crystal  space group  system  functional  electronic density of states near the Fermi level (within about 0.2 eV) [states/eV per atom]
(001) CuTeSe surface  P213  12.6 Å thick film  DFT (r2SCAN)  0.639